Relaxed structures from a DFT study of As on N's site at the threading edge (a-type) dislocation in GaN (P63mc)

They can include metastable forms and reference structures, such as a clean host or a free molecule. Learned potentials proposed many of the starting structures, and made any amorphous part.

The defect in the dipole's cell (AsGa340N339), relaxed in r2SCAN:
680
Lattice="27.1075 0 -0.0001 1.6682 27.6389 -0.0003 0 0 10.3674" pbc="T T T"
Ga 19.423 0.197 0.002
Ga 22.785 0.191 0.002
Ga 16.024 0.37 0.004
Ga 26.202 0.359 0.002
Ga 2.504 0.538 0.001
Ga 12.638 0.552 0.001
Ga 5.901 0.698 0.001
Ga 9.259 0.708 0.001
Ga 7.587 3.471 0
Ga 24.056 19.456 0.01
Ga 18.466 19.811 0.002
Ga 26.989 19.866 0.001
Ga 2.948 20.048 0.001
Ga 15.429 19.99 0.001
Ga 12.335 20.118 0
Ga 6.068 20.153 0
Ga 9.207 20.175 0
Ga 17.328 22.652 0.004
Ga 14.079 22.81 -0.001
Ga 7.604 22.912 -0.001
Ga 10.842 22.901 -0.001
Ga 22.751 25.049 0.013
Ga 19.264 25.264 0.013
Ga 26.273 25.275 0.003
Ga 2.565 25.444 0.002
Ga 15.889 25.429 0.002
Ga 5.922 25.588 0
Ga 9.239 25.639 0
Ga 12.548 25.582 0
Ga 21.361 19.388 0.085
Ga 20.499 22.533 0.105
Ga 24.935 22.545 0.055
N 21.16 8.381 1.945
N 24.297 8.399 1.945
N 18.034 8.454 1.945
N 27.411 8.515 1.944
N 14.946 8.609 1.943
N 3.342 8.737 1.937
N 11.935 8.827 1.932
N 6.169 9.147 1.892
N 9.122 9.209 1.883
N 19.649 11.199 1.937
N 22.713 11.156 1.936
N 25.769 11.239 1.936
N 16.621 11.36 1.938
N 1.664 11.457 1.936
N 13.631 11.571 1.936
N 4.595 11.776 1.923
N 10.697 11.845 1.919
N 7.638 11.932 1.916
N 21.193 13.931 1.925
N 24.229 13.951 1.926
N 18.194 14.106 1.931
N 27.213 14.177 1.931
N 15.214 14.329 1.937
N 3.067 14.462 1.933
N 12.236 14.545 1.932
N 6.104 14.633 1.93
N 9.186 14.658 1.93
N 22.722 16.627 1.904
N 19.746 16.823 1.919
N 25.675 16.873 1.917
N 16.787 17.087 1.937
N 1.526 17.173 1.937
N 13.787 17.277 1.938
N 4.563 17.35 1.938
N 7.646 17.422 1.938
N 10.735 17.396 1.939
N 21.339 19.535 1.929
N 24.116 19.521 1.914
N 18.433 19.83 1.932
N 27.015 19.877 1.935
N 15.412 20.003 1.942
N 2.958 20.058 1.942
N 12.329 20.125 1.944
N 6.07 20.156 1.944
N 9.205 20.178 1.945
N 28.213 22.682 1.946
N 19.429 0.168 1.971
N 22.783 0.156 1.971
N 16.024 0.342 1.967
N 26.196 0.314 1.965
N 2.501 0.503 1.964
N 12.638 0.524 1.966
N 5.898 0.677 1.969
N 9.256 0.689 1.97
N 17.804 2.938 1.963
N 21.12 2.878 1.962
N 24.439 2.912 1.962
N 0.709 3.052 1.962
N 14.438 3.097 1.963
N 4.126 3.25 1.967
N 11.037 3.293 1.967
N 7.585 3.461 1.98
N 19.511 5.633 1.956
N 22.764 5.614 1.955
N 16.245 5.73 1.957
N 26.038 5.678 1.957
N 2.258 5.833 1.961
N 12.929 5.904 1.96
N 5.673 6.106 1.973
N 9.517 6.179 1.971
N 20.512 22.485 1.963
N 24.935 22.463 1.993
N 17.305 22.639 1.957
N 4.362 22.828 1.952
N 14.066 22.803 1.954
N 7.605 22.902 1.953
N 10.837 22.893 1.954
N 22.768 25 1.985
N 19.262 25.24 1.975
N 26.26 25.212 1.969
N 2.563 25.411 1.962
N 15.884 25.406 1.963
N 5.92 25.565 1.961
N 9.236 25.622 1.962
N 12.544 25.565 1.962
Ga 22.678 18.419 2.549
Ga 19.451 2.022 2.592
Ga 22.78 2.013 2.592
Ga 16.084 2.176 2.593
Ga 26.156 2.152 2.593
Ga 2.455 2.338 2.595
Ga 12.698 2.364 2.595
Ga 5.886 2.531 2.599
Ga 9.285 2.547 2.598
Ga 21.131 4.722 2.591
Ga 17.855 4.781 2.59
Ga 24.412 4.755 2.591
Ga 0.628 4.886 2.592
Ga 14.543 4.931 2.59
Ga 4.019 5.081 2.598
Ga 11.16 5.131 2.595
Ga 7.572 5.322 2.634
Ga 19.574 7.474 2.591
Ga 22.734 7.454 2.591
Ga 25.893 7.514 2.592
Ga 16.436 7.569 2.591
Ga 1.91 7.654 2.594
Ga 13.345 7.724 2.591
Ga 4.94 7.868 2.595
Ga 10.349 7.932 2.59
Ga 21.169 10.214 2.589
Ga 24.264 10.232 2.59
Ga 18.088 10.291 2.59
Ga 27.336 10.35 2.591
Ga 15.056 10.451 2.589
Ga 3.237 10.574 2.588
Ga 12.066 10.664 2.585
Ga 6.155 10.942 2.587
Ga 9.15 10.99 2.584
Ga 19.648 13.025 2.585
Ga 22.715 12.977 2.585
Ga 25.779 13.063 2.587
Ga 16.64 13.199 2.585
Ga 1.67 13.292 2.586
Ga 13.658 13.413 2.585
Ga 4.631 13.588 2.589
Ga 7.652 13.728 2.588
Ga 10.684 13.652 2.588
Ga 21.182 15.742 2.576
Ga 24.254 15.758 2.581
Ga 18.196 15.94 2.577
Ga 27.238 16.003 2.584
Ga 15.229 16.173 2.586
Ga 3.095 16.287 2.589
Ga 6.123 16.449 2.59
Ga 12.231 16.37 2.589
Ga 9.186 16.474 2.59
Ga 19.82 18.671 2.556
Ga 25.672 18.676 2.585
Ga 16.872 18.934 2.585
Ga 1.492 19.005 2.591
Ga 13.839 19.111 2.588
Ga 4.542 19.177 2.591
Ga 7.645 19.248 2.59
Ga 10.755 19.224 2.59
Ga 18.912 21.634 2.558
Ga 26.693 21.678 2.6
Ga 15.644 21.829 2.579
Ga 2.783 21.88 2.587
Ga 6.005 21.985 2.588
Ga 9.22 22.009 2.588
Ga 12.429 21.955 2.587
Ga 20.923 24.211 2.588
Ga 24.579 24.297 2.606
Ga 17.527 24.463 2.581
Ga 28.024 24.503 2.592
Ga 14.177 24.636 2.587
Ga 4.28 24.658 2.59
Ga 7.591 24.737 2.59
Ga 10.878 24.729 2.589
Ga 22.763 26.89 2.593
Ga 19.349 27.06 2.592
Ga 26.194 27.054 2.594
Ga 2.505 27.243 2.593
Ga 15.959 27.24 2.592
Ga 5.9 27.406 2.592
Ga 12.584 27.408 2.592
Ga 9.248 27.468 2.592
Ga 7.664 8.441 2.715
Ga 23.671 21.188 2.7
N 21.133 4.736 4.549
N 17.859 4.796 4.549
N 24.412 4.773 4.549
N 0.624 4.909 4.55
N 14.551 4.949 4.549
N 19.578 7.473 4.538
N 22.734 7.456 4.538
N 25.887 7.515 4.536
N 1.895 7.647 4.532
N 16.446 7.563 4.535
N 13.369 7.71 4.529
N 4.912 7.845 4.523
N 10.39 7.902 4.517
N 7.673 8.149 4.511
N 21.169 10.206 4.531
N 24.269 10.224 4.531
N 18.084 10.276 4.531
N 27.345 10.335 4.53
N 15.051 10.43 4.53
N 3.25 10.555 4.527
N 12.061 10.643 4.524
N 6.174 10.896 4.506
N 9.14 10.95 4.5
N 19.639 13.007 4.523
N 22.72 12.964 4.522
N 25.796 13.046 4.524
N 16.624 13.174 4.527
N 1.691 13.271 4.526
N 13.643 13.389 4.528
N 4.65 13.562 4.521
N 10.671 13.628 4.519
N 7.656 13.706 4.516
N 21.179 15.717 4.508
N 24.276 15.738 4.509
N 18.174 15.907 4.518
N 27.256 15.984 4.522
N 15.216 16.149 4.529
N 3.111 16.267 4.528
N 6.13 16.433 4.527
N 12.22 16.351 4.529
N 9.183 16.459 4.527
N 22.732 18.371 4.459
N 19.769 18.603 4.49
N 25.67 18.665 4.505
N 16.869 18.909 4.531
N 1.49 18.989 4.533
N 13.836 19.095 4.536
N 4.542 19.167 4.535
N 7.644 19.241 4.536
N 10.752 19.214 4.536
N 18.879 21.613 4.534
N 15.645 21.825 4.545
N 2.774 21.884 4.547
N 6.002 21.99 4.545
N 9.219 22.013 4.545
N 12.431 21.957 4.545
N 19.451 2.045 4.557
N 22.784 2.036 4.557
N 16.087 2.202 4.555
N 26.158 2.183 4.554
N 2.456 2.372 4.558
N 12.698 2.392 4.559
N 5.888 2.555 4.567
N 9.284 2.568 4.567
N 4.016 5.109 4.559
N 11.166 5.154 4.558
N 7.578 5.332 4.592
N 23.528 21.263 4.56
N 26.663 21.683 4.55
N 20.958 24.28 4.559
N 24.584 24.313 4.568
N 17.528 24.486 4.556
N 28.019 24.523 4.557
N 4.277 24.678 4.553
N 10.877 24.744 4.552
N 14.178 24.653 4.553
N 7.591 24.753 4.552
N 22.769 26.914 4.569
N 19.356 27.093 4.56
N 26.197 27.085 4.56
N 2.506 27.276 4.556
N 15.959 27.269 4.557
N 5.902 27.433 4.558
N 12.582 27.431 4.558
N 9.248 27.489 4.558
Ga 24.088 19.515 5.127
Ga 24.907 22.468 5.143
Ga 19.427 0.196 5.188
Ga 22.784 0.186 5.185
Ga 16.024 0.368 5.188
Ga 26.198 0.351 5.186
Ga 2.503 0.537 5.185
Ga 12.639 0.552 5.185
Ga 5.901 0.699 5.184
Ga 9.259 0.708 5.184
Ga 21.119 2.898 5.182
Ga 24.441 2.938 5.182
Ga 17.802 2.96 5.182
Ga 0.709 3.085 5.182
Ga 14.441 3.122 5.182
Ga 4.127 3.284 5.183
Ga 11.039 3.325 5.181
Ga 7.587 3.471 5.183
Ga 19.512 5.642 5.179
Ga 22.762 5.625 5.179
Ga 16.25 5.739 5.176
Ga 26.034 5.691 5.178
Ga 2.252 5.847 5.175
Ga 12.938 5.913 5.171
Ga 5.677 6.129 5.17
Ga 9.514 6.211 5.166
Ga 18.035 8.446 5.18
Ga 21.159 8.377 5.18
Ga 24.295 8.395 5.181
Ga 27.409 8.505 5.181
Ga 14.953 8.592 5.18
Ga 3.338 8.717 5.181
Ga 11.948 8.804 5.177
Ga 6.207 9.09 5.162
Ga 9.101 9.154 5.156
Ga 22.714 11.145 5.18
Ga 19.643 11.186 5.18
Ga 25.778 11.225 5.181
Ga 16.612 11.34 5.179
Ga 1.678 11.435 5.179
Ga 13.624 11.548 5.177
Ga 4.62 11.746 5.175
Ga 10.682 11.817 5.173
Ga 7.644 11.907 5.173
Ga 21.187 13.914 5.177
Ga 24.239 13.933 5.179
Ga 18.179 14.081 5.178
Ga 27.232 14.155 5.178
Ga 15.201 14.306 5.177
Ga 3.09 14.437 5.179
Ga 12.222 14.523 5.179
Ga 6.117 14.615 5.179
Ga 9.184 14.642 5.178
Ga 22.726 16.601 5.17
Ga 19.727 16.777 5.178
Ga 25.688 16.854 5.18
Ga 1.542 17.15 5.18
Ga 16.778 17.065 5.178
Ga 4.574 17.335 5.183
Ga 13.779 17.258 5.182
Ga 7.65 17.412 5.182
Ga 10.732 17.383 5.182
Ga 18.452 19.8 5.19
Ga 27.005 19.857 5.184
Ga 2.956 20.048 5.185
Ga 15.422 19.988 5.185
Ga 12.333 20.118 5.184
Ga 6.071 20.153 5.184
Ga 9.207 20.176 5.184
Ga 17.307 22.651 5.19
Ga 28.206 22.692 5.187
Ga 4.361 22.841 5.184
Ga 14.075 22.811 5.184
Ga 7.607 22.912 5.183
Ga 10.842 22.901 5.183
Ga 22.766 25.039 5.202
Ga 26.258 25.249 5.191
Ga 19.259 25.269 5.199
Ga 2.563 25.443 5.185
Ga 15.888 25.429 5.185
Ga 5.922 25.588 5.184
Ga 9.239 25.64 5.184
Ga 12.548 25.583 5.184
Ga 21.32 19.246 5.283
Ga 20.385 22.588 5.281
N 24.106 19.509 7.042
N 26.194 0.311 7.148
N 2.499 0.501 7.148
N 12.638 0.524 7.149
N 17.804 2.937 7.147
N 21.12 2.877 7.146
N 24.439 2.911 7.146
N 0.708 3.051 7.146
N 14.439 3.096 7.146
N 19.511 5.633 7.139
N 22.764 5.614 7.139
N 16.245 5.73 7.141
N 26.037 5.677 7.141
N 2.257 5.832 7.145
N 12.93 5.904 7.144
N 21.16 8.381 7.129
N 24.296 8.4 7.129
N 18.034 8.454 7.129
N 27.411 8.516 7.128
N 14.947 8.609 7.127
N 3.341 8.737 7.121
N 11.936 8.827 7.116
N 6.169 9.147 7.075
N 9.122 9.209 7.067
N 19.649 11.201 7.12
N 22.712 11.157 7.119
N 25.769 11.241 7.12
N 16.622 11.362 7.123
N 1.664 11.458 7.12
N 13.631 11.571 7.119
N 4.595 11.776 7.106
N 10.697 11.845 7.103
N 7.638 11.932 7.1
N 21.193 13.934 7.107
N 24.228 13.953 7.108
N 18.198 14.113 7.117
N 27.212 14.179 7.117
N 15.216 14.33 7.12
N 3.067 14.462 7.117
N 12.236 14.546 7.116
N 6.104 14.633 7.114
N 9.186 14.658 7.114
N 22.719 16.633 7.083
N 19.755 16.841 7.108
N 25.672 16.88 7.112
N 16.791 17.089 7.119
N 1.525 17.175 7.12
N 13.789 17.277 7.122
N 4.562 17.351 7.122
N 7.646 17.422 7.122
N 10.736 17.396 7.123
N 21.367 19.558 7.081
N 18.443 19.831 7.118
N 27.008 19.879 7.123
N 15.417 20.003 7.126
N 2.954 20.057 7.126
N 12.331 20.125 7.129
N 6.069 20.156 7.129
N 9.205 20.178 7.129
N 24.884 22.446 7.101
N 20.526 22.485 7.107
N 17.313 22.638 7.141
N 28.189 22.674 7.144
N 4.354 22.825 7.138
N 14.069 22.802 7.138
N 7.603 22.901 7.138
N 10.837 22.893 7.138
N 2.559 25.408 7.145
N 15.885 25.406 7.146
N 5.918 25.564 7.145
N 9.235 25.622 7.146
N 12.545 25.564 7.145
N 19.43 0.166 7.156
N 22.782 0.155 7.154
N 16.025 0.339 7.15
N 5.898 0.676 7.153
N 9.256 0.689 7.153
N 4.125 3.249 7.151
N 11.037 3.293 7.151
N 7.585 3.461 7.164
N 5.673 6.106 7.157
N 9.518 6.179 7.154
N 22.767 24.996 7.175
N 19.265 25.233 7.157
N 26.253 25.203 7.155
Ga 23.427 21.213 7.505
Ga 22.705 18.418 7.746
Ga 19.452 2.022 7.776
Ga 22.78 2.012 7.776
Ga 16.084 2.175 7.777
Ga 26.155 2.15 7.776
Ga 2.455 2.337 7.779
Ga 12.698 2.364 7.779
Ga 5.886 2.531 7.782
Ga 9.285 2.547 7.781
Ga 21.131 4.722 7.774
Ga 17.855 4.781 7.774
Ga 24.412 4.755 7.774
Ga 0.628 4.885 7.775
Ga 14.543 4.931 7.774
Ga 4.019 5.081 7.781
Ga 11.16 5.131 7.778
Ga 7.571 5.322 7.818
Ga 19.574 7.474 7.774
Ga 22.734 7.454 7.774
Ga 25.892 7.515 7.775
Ga 16.436 7.569 7.775
Ga 1.91 7.654 7.777
Ga 13.345 7.724 7.775
Ga 4.94 7.869 7.778
Ga 10.349 7.932 7.774
Ga 21.169 10.215 7.773
Ga 24.264 10.232 7.773
Ga 18.089 10.292 7.774
Ga 27.335 10.351 7.774
Ga 15.057 10.452 7.773
Ga 3.237 10.574 7.772
Ga 12.067 10.664 7.769
Ga 6.155 10.942 7.771
Ga 9.151 10.99 7.768
Ga 19.65 13.027 7.769
Ga 22.714 12.978 7.768
Ga 25.778 13.064 7.77
Ga 16.642 13.203 7.77
Ga 1.669 13.294 7.77
Ga 13.659 13.414 7.769
Ga 4.63 13.588 7.772
Ga 7.652 13.728 7.772
Ga 10.685 13.652 7.772
Ga 21.184 15.743 7.761
Ga 24.252 15.759 7.765
Ga 18.202 15.949 7.767
Ga 27.236 16.008 7.767
Ga 15.232 16.174 7.77
Ga 3.093 16.289 7.772
Ga 6.123 16.449 7.774
Ga 12.233 16.37 7.773
Ga 9.187 16.474 7.773
Ga 19.835 18.693 7.757
Ga 25.648 18.7 7.758
Ga 16.878 18.933 7.771
Ga 1.484 19.008 7.774
Ga 13.842 19.111 7.773
Ga 4.539 19.177 7.774
Ga 7.644 19.248 7.774
Ga 10.756 19.224 7.774
Ga 18.916 21.633 7.757
Ga 26.622 21.68 7.756
Ga 15.647 21.829 7.768
Ga 2.768 21.878 7.77
Ga 6.001 21.984 7.772
Ga 9.219 22.009 7.772
Ga 12.43 21.955 7.771
Ga 20.93 24.218 7.783
Ga 24.575 24.262 7.775
Ga 17.525 24.464 7.77
Ga 28.018 24.499 7.773
Ga 14.177 24.635 7.772
Ga 4.277 24.657 7.773
Ga 7.59 24.736 7.774
Ga 10.877 24.729 7.773
Ga 22.765 26.889 7.778
Ga 26.191 27.048 7.774
Ga 19.351 27.058 7.78
Ga 2.503 27.241 7.776
Ga 15.959 27.24 7.776
Ga 5.899 27.405 7.776
Ga 12.584 27.407 7.776
Ga 9.247 27.467 7.776
Ga 7.664 8.441 7.899
N 19.451 2.047 9.741
N 22.784 2.04 9.74
N 16.085 2.205 9.739
N 26.16 2.189 9.737
N 2.457 2.373 9.741
N 12.698 2.393 9.742
N 21.133 4.737 9.732
N 17.858 4.797 9.732
N 24.412 4.774 9.732
N 0.625 4.911 9.733
N 14.551 4.95 9.733
N 4.016 5.11 9.743
N 11.166 5.155 9.742
N 19.577 7.473 9.721
N 22.734 7.456 9.721
N 25.888 7.516 9.72
N 1.896 7.648 9.715
N 16.445 7.563 9.719
N 13.369 7.711 9.713
N 4.912 7.846 9.707
N 10.39 7.903 9.701
N 7.673 8.149 9.694
N 21.168 10.205 9.714
N 24.269 10.223 9.714
N 18.083 10.276 9.714
N 27.346 10.335 9.713
N 15.052 10.432 9.714
N 3.25 10.556 9.711
N 12.061 10.644 9.708
N 6.174 10.897 9.689
N 9.14 10.95 9.684
N 19.637 13.003 9.706
N 22.719 12.961 9.706
N 25.798 13.043 9.707
N 16.628 13.179 9.711
N 1.69 13.274 9.71
N 13.644 13.39 9.712
N 4.649 13.564 9.704
N 10.672 13.629 9.703
N 7.655 13.707 9.7
N 21.171 15.704 9.689
N 24.276 15.724 9.692
N 18.188 15.921 9.704
N 27.252 15.993 9.705
N 15.221 16.151 9.713
N 3.106 16.271 9.712
N 6.129 16.434 9.711
N 12.222 16.352 9.713
N 9.183 16.46 9.711
N 22.725 18.321 9.656
N 19.811 18.636 9.682
N 25.64 18.691 9.691
N 16.88 18.911 9.715
N 1.474 18.996 9.717
N 13.84 19.097 9.72
N 4.536 19.169 9.719
N 7.642 19.242 9.72
N 10.753 19.215 9.72
As 22.768 21.519 9.739
N 18.895 21.63 9.725
N 26.596 21.695 9.732
N 15.652 21.828 9.731
N 2.757 21.883 9.73
N 5.996 21.99 9.729
N 9.218 22.013 9.729
N 12.432 21.957 9.729
N 20.929 24.313 9.749
N 17.525 24.492 9.74
N 28.02 24.528 9.739
N 4.276 24.678 9.736
N 10.877 24.744 9.735
N 14.177 24.653 9.737
N 7.59 24.753 9.735
N 19.35 27.099 9.745
N 26.202 27.103 9.74
N 2.506 27.277 9.739
N 15.957 27.271 9.741
N 5.902 27.432 9.741
N 12.582 27.431 9.742
N 9.247 27.488 9.742
N 5.888 2.554 9.751
N 9.283 2.568 9.751
N 7.578 5.332 9.775
N 24.609 24.34 9.752
N 22.771 26.923 9.752
Ga 9.514 6.212 10.35
Ga 6.207 9.091 10.346
Ga 9.101 9.154 10.339
Ga 21.119 2.899 10.366
Ga 24.441 2.94 10.365
Ga 17.801 2.961 10.365
Ga 0.71 3.087 10.366
Ga 14.44 3.123 10.365
Ga 4.128 3.284 10.366
Ga 11.038 3.325 10.364
Ga 19.511 5.642 10.363
Ga 22.762 5.625 10.363
Ga 16.249 5.739 10.36
Ga 26.034 5.692 10.361
Ga 2.253 5.848 10.358
Ga 12.938 5.914 10.354
Ga 5.677 6.129 10.354
Ga 18.034 8.445 10.364
Ga 21.159 8.377 10.364
Ga 24.295 8.395 10.364
Ga 27.41 8.505 10.365
Ga 14.953 8.593 10.363
Ga 3.338 8.718 10.365
Ga 11.948 8.804 10.361
Ga 22.713 11.143 10.364
Ga 19.641 11.184 10.364
Ga 25.779 11.223 10.365
Ga 16.614 11.343 10.362
Ga 1.677 11.437 10.362
Ga 13.624 11.548 10.361
Ga 4.62 11.747 10.359
Ga 10.682 11.817 10.357
Ga 7.644 11.907 10.356
Ga 21.183 13.908 10.362
Ga 24.24 13.926 10.363
Ga 18.184 14.09 10.36
Ga 27.23 14.158 10.361
Ga 15.203 14.307 10.361
Ga 3.089 14.439 10.362
Ga 12.223 14.524 10.363
Ga 6.116 14.616 10.362
Ga 9.184 14.642 10.362
Ga 22.716 16.576 10.357
Ga 19.747 16.807 10.357
Ga 25.678 16.852 10.354
Ga 16.784 17.068 10.363
Ga 1.539 17.154 10.365
Ga 4.572 17.336 10.366
Ga 13.782 17.259 10.365
Ga 7.65 17.412 10.366
Ga 10.733 17.383 10.366
Ga 28.191 22.696 10.36
Ga 4.354 22.84 10.366
